Computed values

Formula	Space group	System	Theory	Remark	Work function φ [eV]
Ni3AuInBi (11-20)	P3m1	8.8 Å film	MS-PBEl	-	4.33
pentamagnesium digallide (0 0 1)	C2/c	4.5 Å film	r2SCAN meta-GGA	-	3.66
MgRhCuSn (1 1 0)	F-43m	6.7 Å film	BEEF-vdW	-	4.45
LaTaSi3	-	film with its surfaces parallel to the (11-20) planes, about 9 Å thick (on the ordered crystal's own axes), with Ge for the outermost Si	HSE06 hybrid DFT	-	4.31
Ir2AuSi2 (1 0 1)	I4/mmm	6.9 Å film	r²SCAN+SOC	-	4.55
Sc2Pt2In (1 0 1)	P4/mbm	12.1 Å film	BEEF-vdW	-	3.73
AgCuAu2Sn2	Immm	(001) surface, 6.8 Å film	DFT (PBEsol)	doubtful	4.42
SrPt2ZnGe	-	(100) film, about 9 Å thick (on the ordered crystal's own axes), with Ir for the outermost Pt	BEEF-vdW	-	4.00
TiVRhGa (1 1 0)	F-43m	10.8 Å film	r2SCAN meta-GGA	-	4.43
CuAl4 (1 1 0)	I4/mmm	4.0 Å film	DFT-LDA	-	4.58
Nb10Ge7 (10-11)	P-31m	8.4 Å film	HSE12s	-	3.86
Y6Ga2Al	P-62m	(10-10) surface, 13.5 Å film	HSE06 hybrid DFT	-	2.72
GeSeTe	P21/m	nanosheet, 2 layers	optPBE-vdW	-	4.70
BaPtZn (11-20)	P-6m2	17.5 Å film	HISS	-	2.74
WMnFeAl (1 1 0)	F-43m	10.3 Å film	DFT-LDA	doubtful	5.09
WAs (1 1 0)	I41md	7.1 Å film	DFT (PBEsol)	-	4.55
niobium disulfide	-	P_{S} center in a sheet, 1 in 24	DFT (PBEsol)	-	5.41
Sc3Pd2 (1 0 0)	P4/mbm	3.6 Å film	HSE06 hybrid DFT	-	3.48
CaMgAu2 (11-20)	R-3m	4.7 Å film	HSE06 hybrid DFT	-	2.97
PtNi2Ga (1 0 0)	I-4m2	7.5 Å film	DFT (PBEsol)	-	5.01
TaNiGa (10-10)	P-62m	5.4 Å film	DFT (PBEsol)	-	4.33
full-Heusler ZrNi2In (1 1 0)	-	8.8 Å film	vdW-DF-C09	-	3.79
Sc4ZrRu5 (1 1 0)	P4/mmm	4.5 Å film	HSE06 hybrid DFT	-	3.83
YAlSi (1 1 0)	I41md	5.7 Å film	SOGGA	-	3.84